DD-r2SCAN run on wurtzite AlN [P6₃mc, No. 186], Mg(Al)–Zn(Al), in its lowest form at each charge (remark: the spin is unsure; not checked against measurements) finished: relaxation volume ΔV_rel of the +1 charge state, Fermi energy at the valence band edge = 9.9 Å^3, relaxation volume for q = +1, E_F at the CBM = 16.9 Å^3, gradient of formation energy against tensile biaxial strain, (001) plane, charge +1, p-type limit (E_F at VBM) = -189 meV/%, strain sensitivity of the defect formation energy under [100] uniaxial tensile stress, signed minimum over orientations (q = +1, Fermi level at VBM) = -81 meV/%, max. dE_f/dε over orientations (uniaxial stress ∥ [100], tensile ε > 0, q = +1, E_F = E_VBM) = -40 meV/%
r2SCAN meta-GGA run on 4H-SiC, B on the C site next to vanadium on the Si site, in its lowest form at each charge (remark: not checked against measurements) finished: relaxation volume in charge state 0 = 6.2 Å^3, strain derivative of the formation energy in charge state 0 under tensile biaxial strain in the (001) plane = -235 meV/%, dE_f/dε (uniaxial stress ∥ [100], tensile ε > 0, q = 0) = -94 meV/%
HSE06 hybrid DFT run on wurtzite GaN [P63mc], Li on Ga's site next to Mn on Ga's site, in its lowest form at each charge (remark: not checked against measurements) finished: relaxation volume ΔV_rel of the -2 charge state, Fermi energy at the valence band edge = 3.3 Å^3, relaxation volume for q = -2, E_F at the CBM = -8.9 Å^3, gradient of formation energy against tensile biaxial strain, (001) plane, charge -2, p-type limit (E_F at VBM) = -47 meV/%, strain sensitivity of the defect formation energy under [100] uniaxial tensile stress, signed minimum over orientations (q = -2, Fermi level at VBM) = -29 meV/%, max. dE_f/dε over orientations (uniaxial stress ∥ [100], tensile ε > 0, q = -2, E_F = E_VBM) = -9 meV/%
HSE06 hybrid DFT run on ferroelectric orthorhombic HfO₂, La(Hf)–N(O), in its lowest form at each charge (remark: not checked against measurements) finished: relaxation volume ΔV_rel of the +1 charge state, Fermi energy at the valence band edge = 15.9 Å^3, relaxation volume for q = +1, E_F at the CBM = 17.3 Å^3
HSEsol run on quartz (SiO₂) [P3₂21, No. 154], Al(Si)–F(O), in its lowest form at each charge (remark: the pair may not be bound; not checked against measurements) finished: relaxation volume ΔV_rel of the -2 charge state, Fermi energy at the valence band edge = 11.1 Å^3, relaxation volume for q = -2, E_F at the CBM = -22.3 Å^3, gradient of formation energy against tensile biaxial strain, (001) plane, charge -2, p-type limit (E_F at VBM) = -48 meV/%, strain sensitivity of the defect formation energy under [100] uniaxial tensile stress, signed minimum over orientations (q = -2, Fermi level at VBM) = -47 meV/%, max. dE_f/dε over orientations (uniaxial stress ∥ [100], tensile ε > 0, q = -2, E_F = E_VBM) = 1 meV/%
HSE06 hybrid DFT run on corundum (Al₂O₃), point defect Pt(Al), in its lowest form at each charge (remark: not checked against measurements) finished: relaxation volume ΔV_rel of the -1 charge state, Fermi energy at the valence band edge = 12.5 Å^3, relaxation volume for q = -1, E_F at the CBM = 4.3 Å^3
DD-r2SCAN run on diamond cubic Si, Te(Si)–V(Si), in its lowest form at each charge finished: relaxation volume ΔV_rel of the -1 charge state, Fermi energy at the valence band edge = -7.3 Å^3, relaxation volume for q = -1, E_F at the CBM = -4.5 Å^3, lower bound over defect orientations of the formation energy change per unit tensile biaxial strain in the (001) plane, charge -1, Fermi level at VBM = 29 meV/%, maximum dE_f/dε over defect orientations for biaxial tensile strain in the (001) plane, q = -1, E_F at the VBM = 112 meV/%, strain sensitivity of the defect formation energy under [110] uniaxial tensile stress, signed minimum over orientations (q = -1, Fermi level at VBM) = 0 meV/%, max. dE_f/dε over orientations (uniaxial stress ∥ [110], tensile ε > 0, q = -1, E_F = E_VBM) = 91 meV/%
r2SCAN meta-GGA run on monoclinic ZrO₂ [P2₁/c, No. 14], La(Zr)–Hᵢ, in its lowest form at each charge (remark: not checked against measurements) finished: relaxation volume in charge state 0 = 17.2 Å^3, strain derivative of the formation energy in charge state 0 under tensile biaxial strain in the (001) plane = -271 meV/%, dE_f/dε (uniaxial stress ∥ [100], tensile ε > 0, q = 0) = -109 meV/%